{"compound": "Tb2Ni2Zn", "space_group": "Immm", "method": "r²SCAN", "ΔH_f [eV atom⁻¹]": -0.46}
{"compound": "Ag₃CrO₄F", "space_group": "P4̄3m, #215", "method": "r²SCAN", "occupation n_4d per Ag atom": 9.9, "barycentre of the filled part of the Ag 4d band referenced to the valence band edge E_v [eV]": -1.73, "occupation n_3d per Cr atom": 3.9, "barycentre of the filled part of the Cr 3d band referenced to the valence band edge E_v [eV]": -4.89, "occupation n_2p per O atom": 4.8, "barycentre of the filled part of the O 2p band referenced to the valence band edge E_v [eV]": -3.90}
{"compound": "ScHfZn₂", "space_group": "P4/mmm, #123", "method": "r²SCAN", "logarithmic volume derivative of the magnetic moment": 11.1, "bulk modulus (K) [GPa]": 101}
{"compound": "SrHgPaBr₆", "space_group": "P3̄1c, #163", "method": "r2SCAN+rVV10", "volume magnetization μ_0M [T]": 0.032}
{"compound": "Y₈As₃Se₅", "space_group": "R3̄m, #166", "method": "r²SCAN", "bulk modulus K [GPa]": 81}
{"compound": "KZnSb", "space_group": "P6̄m2, #187", "method": "r2SCAN+rVV10", "ratio of bulk modulus to shear modulus": 1.47, "v_l [km/s]": 3.77, "transverse acoustic velocity [km/s]": 2.25, "Debye sound velocity v_D [km/s]": 2.49, "Θ_D [K]": 237, "minimum phonon thermal conductivity [W m⁻¹ K⁻¹]": 0.47}
{"compound": "ScRuIn₂", "space_group": "Cmcm, #63", "method": "r²SCAN", "ρλ along the worst axis [×10⁻¹⁶ Ω m²]": 22.2}
{"compound": "Pd₂Ge", "space_group": "I4/mmm, #139", "method": "r²SCAN", "V/N [Å³/atom]": 16.4}
{"compound": "Ba5P5I3", "space_group": "C2/m", "method": "r2SCAN+rVV10", "average Bader charge of Ba [e]": 1.40, "average Bader charge of P [e]": -0.93, "average Bader charge of I [e]": -0.78}
{"compound": "AgZn5", "space_group": "Amm2", "method": "r²SCAN", "occupation n_4d per Ag atom": 9.9, "mean energy of the filled silver 4d states measured from the Fermi level [eV]": -5.63, "occupation n_3d per Zn atom": 10, "mean energy of the filled zinc 3d states measured from the Fermi level [eV]": -7.98}
{"compound": "NbVF6", "space_group": "P-1", "method": "r2SCAN+U", "magnetic moment at the Nb site [μ_B]": 0.56, "magnetic moment at the V site [μ_B]": 2.20}
{"compound": "Hf₃Zr₃FeBi₂", "space_group": "P6̄2m, #189", "method": "r²SCAN", "D(E_F) with spin-orbit interaction [per eV per atom]": 0.53}